HSE06 + SOC predicts that electron transport in NaZn(SO4)F [C2/c] has a highest power factor over relaxation time (300 K) of 3.0 ×10¹⁰ W/(m K² s), a highest power factor over relaxation time (600 K) of 8.2 ×10¹⁰ W/(m K² s) and a highest power factor over relaxation time (900 K) of 15 ×10¹⁰ W/(m K² s).

HSE06 + SOC predicts that electron transport in CsTa(PO4)2 [C2/m] has a highest power factor over relaxation time (300 K) of 6.3 ×10¹⁰ W/(m K² s), a highest power factor over relaxation time (600 K) of 16 ×10¹⁰ W/(m K² s) and a highest power factor over relaxation time (900 K) of 22 ×10¹⁰ W/(m K² s).

HSE06 + SOC predicts that holes in Ca2HfO4 [Pbam] has a highest power factor over relaxation time (300 K) of 12 ×10¹⁰ W/(m K² s), a highest power factor over relaxation time (600 K) of 22 ×10¹⁰ W/(m K² s) and a highest power factor over relaxation time (900 K) of 27 ×10¹⁰ W/(m K² s).

r²SCAN + SOC gives electrons in xenotime YPO4 [I41/amd] a highest power factor over relaxation time (300 K) of 21 ×10¹⁰ W/(m K² s), a highest power factor over relaxation time (600 K) of 44 ×10¹⁰ W/(m K² s) and a highest power factor over relaxation time (900 K) of 57 ×10¹⁰ W/(m K² s).

r²SCAN + SOC predicts that electron transport in CsSnSe3 [P-1] has a highest power factor over relaxation time (300 K) of 4.6 ×10¹⁰ W/(m K² s), a highest power factor over relaxation time (600 K) of 15 ×10¹⁰ W/(m K² s) and a highest power factor over relaxation time (900 K) of 25 ×10¹⁰ W/(m K² s).

r²SCAN + SOC predicts that p-type conduction in barite-type barium tetrafluoroberyllate (remark: The holes are so heavy that they may hop rather than move in bands, which the calculation assumes) has a highest power factor over relaxation time (300 K) of 8.7 ×10¹⁰ W/(m K² s), a highest power factor over relaxation time (600 K) of 10 ×10¹⁰ W/(m K² s) and a highest power factor over relaxation time (900 K) of 10 ×10¹⁰ W/(m K² s).

r²SCAN + SOC gives p-type conduction in bismuth platinate (Bi2Pt2O7) [Fd-3m] (remark: The undoped crystal's own electrons and holes change the coefficient by 10 μV/K or more up to 10¹⁸ per cm³ at 600 K and up to 10¹⁹ at 900 K, and the second set's often at heavier doping and lower temperature too. Those values hang on the gap, and on giving electrons and holes the same relaxation time. r2SCAN usually makes a gap too narrow. HSE06 gives these bands a gap of 1.83 eV) a highest power factor over relaxation time (300 K) of 4.4 ×10¹⁰ W/(m K² s), a highest power factor over relaxation time (600 K) of 12 ×10¹⁰ W/(m K² s) and a highest power factor over relaxation time (900 K) of 22 ×10¹⁰ W/(m K² s).

r²SCAN + SOC gives electron transport in hafnium diphosphide (HfP2) [Pnma] (remark: The undoped crystal's own electrons and holes change the coefficient by 10 μV/K or more up to 10²¹ per cm³ at 300 K, up to 10²¹ at 600 K and up to 10²¹ at 900 K, and the second set's often at heavier doping and lower temperature too. Those values hang on the overlap, and on giving electrons and holes the same relaxation time. r2SCAN can close a real gap. HSE06 gives these bands no gap) a highest power factor over relaxation time (300 K) of 0.59 ×10¹⁰ W/(m K² s), a highest power factor over relaxation time (600 K) of 3.4 ×10¹⁰ W/(m K² s) and a highest power factor over relaxation time (900 K) of 8.8 ×10¹⁰ W/(m K² s).

HSE06 + SOC predicts that electron transport in SnGe(PO4)2 [C2/m] has a highest power factor over relaxation time (with a coefficient of at least 100 microvolt per K, 300 K) of 18 ×10¹⁰ W/(m K² s).

HSE06 + SOC predicts that p-type conduction in PtSnSe4 [C2/m] has a highest power factor over relaxation time (300 K) of 3.3 ×10¹⁰ W/(m K² s), a highest power factor over relaxation time (600 K) of 10 ×10¹⁰ W/(m K² s) and a highest power factor over relaxation time (900 K) of 20 ×10¹⁰ W/(m K² s).

r²SCAN + SOC predicts that electron transport in K3Nb3O6(BO3)2 [P31m] has a highest power factor over relaxation time (300 K) of 5.4 ×10¹⁰ W/(m K² s), a highest power factor over relaxation time (600 K) of 16 ×10¹⁰ W/(m K² s) and a highest power factor over relaxation time (900 K) of 30 ×10¹⁰ W/(m K² s).

HSE06 + SOC gives p-type conduction in Ga2Ti2O7 [P21/c] a highest power factor over relaxation time (300 K) of 8.7 ×10¹⁰ W/(m K² s), a highest power factor over relaxation time (600 K) of 22 ×10¹⁰ W/(m K² s) and a highest power factor over relaxation time (900 K) of 30 ×10¹⁰ W/(m K² s).